Crystal  Space group  Theory  Compression modulus [GPa]
SrMg2Y  P4/mmm  PBEsol  30